Relaxed structures from a DFT study of the reaction GaCH3(g) → GaCH3* (adsorption of a growth species) on clean Si(111)-2×2 with adatoms

They can include metastable forms and reference structures, such as a clean host or a free molecule. Learned potentials proposed many of the starting structures, and made any amorphous part.

A slab (CGaH15Si99), relaxed in r2SCAN+rVV10 with the first 36 atoms held:
116
Lattice="13.3149 0 0 6.6575 11.5311 0 0 0 30" pbc="T T F"
H 0 0 6
H 6.657 0 6
H 3.329 1.922 6
H 9.986 1.922 6
H 6.658 3.844 6
H 13.315 3.844 6
H 3.329 5.766 6
H 9.986 5.766 6
H 6.657 7.687 6
H 13.315 7.687 6
H 9.986 9.609 6
H 16.644 9.609 6
Si 0 0 7.49
Si 6.657 0 7.49
Si 3.329 1.922 7.49
Si 9.986 1.922 7.49
Si 6.658 3.844 7.49
Si 13.315 3.844 7.49
Si 3.329 5.766 7.49
Si 9.986 5.766 7.49
Si 6.657 7.687 7.49
Si 13.315 7.687 7.49
Si 9.986 9.609 7.49
Si 16.644 9.609 7.49
Si 2.219 0 8.275
Si 8.877 0 8.275
Si 5.548 1.922 8.275
Si 12.205 1.922 8.275
Si 2.219 3.844 8.275
Si 8.877 3.844 8.275
Si 5.548 5.766 8.275
Si 12.205 5.766 8.275
Si 8.877 7.687 8.275
Si 15.534 7.687 8.275
Si 5.548 9.609 8.275
Si 12.205 9.609 8.275
Si 2.207 0.003 10.638
Si 5.539 1.937 10.593
Si 12.213 1.928 10.631
Si 15.528 3.839 10.638
Si 8.879 3.856 10.638
Si 5.555 5.769 10.638
Si 12.22 5.767 10.597
Si 8.866 7.684 10.631
Si 15.535 7.687 10.641
Si 12.213 9.606 10.627
Si 18.853 9.597 10.597
Si 15.533 11.524 10.627
Si 4.451 0.017 11.368
Si 7.746 1.92 11.369
Si 4.439 3.842 11.41
Si 11.115 3.871 11.403
Si 14.416 5.762 11.425
Si 4.445 7.693 11.427
Si 11.098 7.666 11.376
Si 7.733 9.605 11.403
Si 14.425 9.61 11.441
Si 17.769 11.517 11.378
Si 14.42 1.923 11.458
Si 7.769 5.77 11.46
Si 4.483 0.049 13.709
Si 7.701 1.909 13.711
Si 11.12 7.616 13.721
Si 17.801 11.472 13.725
Si 14.417 1.919 13.834
Si 4.463 3.8 13.764
Si 11.147 3.912 13.763
Si 7.774 5.771 13.838
Si 14.385 5.76 13.789
Si 4.463 7.719 13.791
Si 7.682 9.599 13.763
Si 14.423 9.615 13.807
Si 9.991 1.92 14.162
Si 9.985 9.604 14.161
Si 3.336 5.751 14.4
Si 3.33 1.899 14.587
Si 6.675 3.832 14.591
Si 13.298 7.704 14.6
Si 16.638 9.629 14.609
Si 13.318 11.527 14.627
Si 13.313 0.003 14.666
Si 13.333 3.838 14.688
Si 9.986 5.768 14.668
Si 6.653 7.669 14.692
Si 9.988 2.005 16.437
Si 9.913 9.647 16.436
Si 16.555 5.919 16.71
Si 6.563 0.165 17.027
Si 3.466 1.896 16.952
Si 6.608 3.716 16.958
Si 13.169 7.662 16.97
Si 16.744 9.722 16.983
Si 13.252 3.972 17.106
Si 10.143 5.808 17.082
Si 6.577 7.811 17.112
Si 19.858 11.418 17.078
Si 8.905 0.172 17.539
Si 12.042 9.671 17.537
Si 12.067 1.944 17.59
Si 8.928 3.8 17.558
Si 2.296 3.854 17.59
Si 5.493 5.71 17.592
Si 8.927 7.818 17.592
Si 15.438 7.848 17.61
Si 8.889 11.464 17.554
Si 5.517 1.973 18.102
Si 12.25 5.838 18.157
Si 18.786 9.615 18.168
Si 9.945 1.95 18.843
Si 9.983 9.661 18.841
Si 3.72 5.071 19.078
Ga 15.806 7.042 19.832
C 15.364 7.567 21.655
H 14.546 8.286 21.659
H 16.244 8.03 22.107
H 15.089 6.696 22.249

A slab (CGaH15Si99), relaxed in r2SCAN+rVV10 with the first 36 atoms held:
116
Lattice="13.3149 0 0 6.6575 11.5311 0 0 0 30" pbc="T T F"
H 0 0 6
H 6.657 0 6
H 3.329 1.922 6
H 9.986 1.922 6
H 6.658 3.844 6
H 13.315 3.844 6
H 3.329 5.766 6
H 9.986 5.766 6
H 6.657 7.687 6
H 13.315 7.687 6
H 9.986 9.609 6
H 16.644 9.609 6
Si 0 0 7.49
Si 6.657 0 7.49
Si 3.329 1.922 7.49
Si 9.986 1.922 7.49
Si 6.658 3.844 7.49
Si 13.315 3.844 7.49
Si 3.329 5.766 7.49
Si 9.986 5.766 7.49
Si 6.657 7.687 7.49
Si 13.315 7.687 7.49
Si 9.986 9.609 7.49
Si 16.644 9.609 7.49
Si 2.219 0 8.275
Si 8.877 0 8.275
Si 5.548 1.922 8.275
Si 12.205 1.922 8.275
Si 2.219 3.844 8.275
Si 8.877 3.844 8.275
Si 5.548 5.766 8.275
Si 12.205 5.766 8.275
Si 8.877 7.687 8.275
Si 15.534 7.687 8.275
Si 5.548 9.609 8.275
Si 12.205 9.609 8.275
Si 2.209 0.004 10.631
Si 8.877 0.001 10.641
Si 5.562 1.92 10.597
Si 12.212 1.919 10.638
Si 2.222 3.832 10.638
Si 8.871 3.849 10.638
Si 5.555 5.759 10.631
Si 12.197 5.751 10.593
Si 8.865 7.685 10.638
Si 15.533 7.695 10.626
Si 12.213 9.613 10.626
Si 18.853 9.621 10.597
Si 4.441 0.021 11.376
Si 7.758 1.925 11.425
Si 4.458 3.817 11.403
Si 11.097 3.846 11.41
Si 14.403 5.768 11.369
Si 4.454 7.701 11.379
Si 11.108 7.671 11.368
Si 7.733 9.614 11.403
Si 14.425 9.609 11.441
Si 17.76 11.525 11.426
Si 1.111 1.917 11.46
Si 7.762 5.765 11.458
Si 4.462 0.072 13.722
Si 14.359 5.779 13.711
Si 11.141 7.639 13.709
Si 4.486 7.747 13.725
Si 1.116 1.918 13.837
Si 7.727 1.928 13.789
Si 4.49 3.776 13.762
Si 11.121 3.888 13.764
Si 7.759 5.77 13.834
Si 7.682 9.621 13.763
Si 14.422 9.605 13.806
Si 17.777 11.501 13.791
Si 3.334 5.768 14.162
Si 9.985 9.615 14.161
Si 9.994 1.937 14.399
Si 13.332 3.856 14.591
Si 9.988 5.789 14.587
Si 13.318 7.693 14.627
Si 16.638 9.59 14.608
Si 13.298 11.516 14.6
Si 13.311 0.02 14.692
Si 3.328 1.92 14.668
Si 6.676 3.851 14.688
Si 6.656 7.686 14.666
Si 3.329 5.689 16.437
Si 9.912 9.579 16.436
Si 9.897 1.774 16.71
Si 6.512 0.029 16.971
Si 13.266 3.974 16.958
Si 10.123 5.796 16.952
Si 13.219 7.525 17.027
Si 16.744 9.501 16.983
Si 3.485 1.885 17.082
Si 6.593 3.717 17.107
Si 6.544 7.803 17.078
Si 19.89 11.411 17.112
Si 15.561 7.519 17.54
Si 12.042 9.55 17.537
Si 12.15 1.98 17.593
Si 8.952 3.837 17.59
Si 2.271 3.892 17.559
Si 5.409 5.745 17.59
Si 8.89 7.759 17.554
Si 8.925 11.405 17.592
Si 15.439 11.374 17.609
Si 12.174 5.716 18.102
Si 5.591 1.851 18.157
Si 18.786 9.605 18.167
Si 16.603 5.74 18.843
Si 9.982 9.561 18.841
Si 10.377 2.619 19.078
Ga 9.151 0.645 19.831
C 8.717 0.123 21.657
H 14.597 10.892 21.665
H 16.273 11.252 22.128
H 8.386 0.99 22.229

A slab (CGaH15Si99), relaxed in r2SCAN+rVV10 with the first 36 atoms held:
116
Lattice="13.3149 0 0 6.6575 11.5311 0 0 0 30" pbc="T T F"
H 0 0 6
H 6.657 0 6
H 3.329 1.922 6
H 9.986 1.922 6
H 6.658 3.844 6
H 13.315 3.844 6
H 3.329 5.766 6
H 9.986 5.766 6
H 6.657 7.687 6
H 13.315 7.687 6
H 9.986 9.609 6
H 16.644 9.609 6
Si 0 0 7.49
Si 6.657 0 7.49
Si 3.329 1.922 7.49
Si 9.986 1.922 7.49
Si 6.658 3.844 7.49
Si 13.315 3.844 7.49
Si 3.329 5.766 7.49
Si 9.986 5.766 7.49
Si 6.657 7.687 7.49
Si 13.315 7.687 7.49
Si 9.986 9.609 7.49
Si 16.644 9.609 7.49
Si 2.219 0 8.275
Si 8.877 0 8.275
Si 5.548 1.922 8.275
Si 12.205 1.922 8.275
Si 2.219 3.844 8.275
Si 8.877 3.844 8.275
Si 5.548 5.766 8.275
Si 12.205 5.766 8.275
Si 8.877 7.687 8.275
Si 15.534 7.687 8.275
Si 5.548 9.609 8.275
Si 12.205 9.609 8.275
Si 2.212 0.005 10.626
Si 5.565 1.922 10.593
Si 12.205 1.922 10.641
Si 15.528 3.839 10.627
Si 8.876 3.851 10.638
Si 5.557 5.774 10.638
Si 12.2 5.751 10.597
Si 8.879 7.677 10.631
Si 15.536 7.697 10.631
Si 12.214 9.601 10.638
Si 18.857 9.623 10.597
Si 15.533 11.524 10.638
Si 4.446 0.019 11.368
Si 1.109 1.923 11.441
Si 7.765 1.922 11.41
Si 4.447 3.825 11.369
Si 11.097 3.853 11.427
Si 14.404 5.772 11.379
Si 11.109 7.656 11.403
Si 17.767 7.718 11.403
Si 7.747 9.601 11.376
Si 17.755 11.522 11.425
Si 7.771 5.769 11.46
Si 14.428 9.605 11.458
Si 4.457 0.064 13.709
Si 4.459 3.781 13.71
Si 14.349 5.778 13.725
Si 7.692 9.596 13.722
Si 1.114 1.924 13.807
Si 7.716 1.922 13.764
Si 11.11 3.881 13.791
Si 7.768 5.775 13.837
Si 11.128 7.608 13.763
Si 17.785 7.766 13.762
Si 14.425 9.601 13.834
Si 17.768 11.494 13.788
Si 16.639 5.769 14.162
Si 9.982 9.605 14.161
Si 9.969 1.921 14.398
Si 3.323 1.922 14.628
Si 13.334 3.849 14.609
Si 6.638 3.853 14.591
Si 6.679 11.525 14.6
Si 13.293 11.522 14.587
Si 9.972 5.753 14.692
Si 6.659 7.688 14.667
Si 13.317 7.688 14.666
Si 16.628 9.622 14.688
Si 3.394 5.812 16.437
Si 10.05 9.569 16.436
Si 10.158 1.924 16.71
Si 6.564 0.107 16.952
Si 3.518 1.925 17.027
Si 6.568 3.739 16.957
Si 13.359 3.987 16.983
Si 6.704 11.394 16.972
Si 10.132 5.759 17.112
Si 13.271 7.534 17.078
Si 6.613 7.844 17.081
Si 16.785 9.621 17.107
Si 2.352 3.955 17.539
Si 9.009 11.423 17.538
Si 8.846 0.072 17.59
Si 12.387 1.921 17.611
Si 8.853 3.771 17.592
Si 5.48 5.789 17.557
Si 15.62 7.582 17.59
Si 8.963 7.797 17.591
Si 12.137 9.587 17.555
Si 5.607 1.922 18.102
Si 12.248 5.703 18.168
Si 18.903 9.684 18.156
Si 3.372 5.746 18.842
Si 10.029 9.633 18.841
Si 9.185 1.916 19.078
Ga 11.507 1.847 19.833
H 13.216 1.412 21.666
C 12.181 1.747 21.658
H 12.127 2.743 22.102
H 11.571 1.07 22.255

A slab (CGaH15Si99), relaxed in r2SCAN+rVV10 with the first 36 atoms held:
116
Lattice="13.3149 0 0 6.6575 11.5311 0 0 0 30" pbc="T T F"
H 0 0 6
H 6.657 0 6
H 3.329 1.922 6
H 9.986 1.922 6
H 6.658 3.844 6
H 13.315 3.844 6
H 3.329 5.766 6
H 9.986 5.766 6
H 6.657 7.687 6
H 13.315 7.687 6
H 9.986 9.609 6
H 16.644 9.609 6
Si 0 0 7.49
Si 6.657 0 7.49
Si 3.329 1.922 7.49
Si 9.986 1.922 7.49
Si 6.658 3.844 7.49
Si 13.315 3.844 7.49
Si 3.329 5.766 7.49
Si 9.986 5.766 7.49
Si 6.657 7.687 7.49
Si 13.315 7.687 7.49
Si 9.986 9.609 7.49
Si 16.644 9.609 7.49
Si 2.219 0 8.275
Si 8.877 0 8.275
Si 5.548 1.922 8.275
Si 12.205 1.922 8.275
Si 2.219 3.844 8.275
Si 8.877 3.844 8.275
Si 5.548 5.766 8.275
Si 12.205 5.766 8.275
Si 8.877 7.687 8.275
Si 15.534 7.687 8.275
Si 5.548 9.609 8.275
Si 12.205 9.609 8.275
Si 2.221 0.011 10.631
Si 5.542 1.936 10.597
Si 12.214 1.914 10.638
Si 2.218 3.836 10.638
Si 8.871 3.849 10.627
Si 5.547 5.766 10.641
Si 12.222 5.766 10.593
Si 8.87 7.683 10.626
Si 15.533 7.695 10.638
Si 5.542 9.596 10.597
Si 12.214 9.618 10.638
Si 15.536 11.521 10.631
Si 4.451 0.031 11.403
Si 7.747 1.915 11.378
Si 4.44 3.835 11.427
Si 11.104 3.863 11.369
Si 7.767 5.765 11.441
Si 14.422 5.765 11.41
Si 11.104 7.668 11.368
Si 17.755 7.697 11.425
Si 7.747 9.617 11.377
Si 17.767 11.501 11.403
Si 1.113 1.918 11.46
Si 14.428 9.613 11.458
Si 7.692 1.91 13.725
Si 11.116 3.907 13.711
Si 11.115 7.624 13.709
Si 7.692 9.624 13.722
Si 4.47 0.08 13.763
Si 1.11 1.914 13.837
Si 4.452 3.808 13.791
Si 7.771 5.765 13.806
Si 14.373 5.766 13.765
Si 17.767 7.725 13.789
Si 14.424 9.618 13.834
Si 17.786 11.452 13.762
Si 9.982 1.918 14.162
Si 9.982 9.613 14.161
Si 16.626 5.766 14.4
Si 6.677 3.839 14.608
Si 13.295 3.835 14.59
Si 9.98 5.765 14.627
Si 6.678 7.694 14.601
Si 13.293 7.698 14.586
Si 0.002 0 14.668
Si 6.66 0 14.665
Si 3.313 1.935 14.691
Si 16.628 9.597 14.688
Si 10.05 1.885 16.437
Si 10.048 9.658 16.436
Si 3.502 5.77 16.711
Si 6.701 3.703 16.983
Si 13.225 3.95 16.956
Si 10.174 5.768 17.027
Si 13.22 7.585 16.95
Si 6.705 7.829 16.972
Si 6.614 0.156 17.077
Si 3.474 1.933 17.111
Si 16.787 9.602 17.106
Si 6.611 11.377 17.081
Si 9.008 3.736 17.541
Si 9.009 7.8 17.538
Si 8.963 0.11 17.588
Si 12.136 1.901 17.558
Si 15.509 3.92 17.593
Si 5.732 5.769 17.611
Si 15.502 7.62 17.589
Si 12.136 9.634 17.554
Si 8.961 11.426 17.591
Si 12.264 5.768 18.099
Si 5.589 1.986 18.166
Si 5.587 9.537 18.16
Si 10.029 1.943 18.842
Si 10.03 9.589 18.841
Si 15.838 5.775 19.078
Ga 4.845 5.84 19.831
C 5.527 5.919 21.654
H 6.521 6.364 21.668
H 5.593 4.9 22.042
H 4.858 6.492 22.296

A slab (CGaH15Si99), relaxed in r2SCAN+rVV10 with the first 36 atoms held:
116
Lattice="13.3149 0 0 6.6575 11.5311 0 0 0 30" pbc="T T F"
H 0 0 6
H 6.657 0 6
H 3.329 1.922 6
H 9.986 1.922 6
H 6.658 3.844 6
H 13.315 3.844 6
H 3.329 5.766 6
H 9.986 5.766 6
H 6.657 7.687 6
H 13.315 7.687 6
H 9.986 9.609 6
H 16.644 9.609 6
Si 0 0 7.49
Si 6.657 0 7.49
Si 3.329 1.922 7.49
Si 9.986 1.922 7.49
Si 6.658 3.844 7.49
Si 13.315 3.844 7.49
Si 3.329 5.766 7.49
Si 9.986 5.766 7.49
Si 6.657 7.687 7.49
Si 13.315 7.687 7.49
Si 9.986 9.609 7.49
Si 16.644 9.609 7.49
Si 2.219 0 8.275
Si 8.877 0 8.275
Si 5.548 1.922 8.275
Si 12.205 1.922 8.275
Si 2.219 3.844 8.275
Si 8.877 3.844 8.275
Si 5.548 5.766 8.275
Si 12.205 5.766 8.275
Si 8.877 7.687 8.275
Si 15.534 7.687 8.275
Si 5.548 9.609 8.275
Si 12.205 9.609 8.275
Si 5.555 1.922 10.603
Si 12.208 1.917 10.63
Si 2.223 3.84 10.631
Si 8.847 3.848 10.622
Si 5.554 5.766 10.646
Si 12.205 5.768 10.585
Si 8.871 7.68 10.643
Si 15.545 7.714 10.623
Si 5.544 9.6 10.604
Si 12.215 9.611 10.643
Si 8.884 11.518 10.622
Si 15.531 11.526 10.645
Si 11.073 3.863 11.34
Si 14.419 5.794 11.344
Si 4.452 0.021 11.408
Si 1.123 1.9 11.403
Si 7.751 1.919 11.427
Si 4.451 3.823 11.409
Si 4.447 7.697 11.433
Si 11.108 7.666 11.4
Si 7.742 9.608 11.407
Si 17.765 11.509 11.406
Si 7.766 5.766 11.472
Si 14.425 9.61 11.472
Si 1.136 1.877 13.75
Si 11.081 3.901 13.666
Si 14.379 5.801 13.671
Si 4.473 0.069 13.77
Si 7.721 1.92 13.796
Si 4.478 3.769 13.767
Si 11.136 7.62 13.757
Si 4.458 7.717 13.803
Si 7.688 9.611 13.767
Si 17.798 11.458 13.764
Si 7.767 5.763 13.856
Si 14.428 9.608 13.856
Si 9.986 9.607 14.19
Si 10.02 1.911 14.266
Si 13.315 3.83 14.322
Si 3.313 5.721 14.288
Si 13.324 0.018 14.669
Si 3.308 1.925 14.674
Si 6.662 3.847 14.681
Si 9.991 5.755 14.66
Si 6.661 7.68 14.676
Si 13.324 7.678 14.661
Si 16.641 9.607 14.678
Si 13.319 11.524 14.675
Si 10.068 1.966 16.55
Si 10.008 9.583 16.469
Si 13.301 3.881 16.61
Si 16.582 5.732 16.572
Si 6.597 0.132 17.079
Si 3.419 1.931 17.09
Si 6.566 3.734 17.081
Si 10.08 5.729 17.076
Si 13.317 7.597 17.074
Si 6.582 7.806 17.078
Si 16.796 9.632 17.078
Si 19.926 11.454 17.084
Si 8.954 0.118 17.602
Si 8.9 3.737 17.633
Si 5.416 5.77 17.622
Si 15.629 7.622 17.648
Si 8.939 7.778 17.609
Si 12.105 9.604 17.608
Si 8.948 11.416 17.577
Si 12.263 2.027 17.748
Si 15.404 3.845 17.769
Si 12.311 5.604 17.828
Si 5.517 1.929 18.167
Si 5.567 9.641 18.165
Si 9.991 9.61 18.881
Si 9.975 1.95 18.961
Si 16.635 5.8 18.995
Ga 13.309 3.942 19.439
C 13.304 3.789 21.401
H 13.649 2.8 21.702
H 12.294 3.953 21.776
H 13.966 4.546 21.822
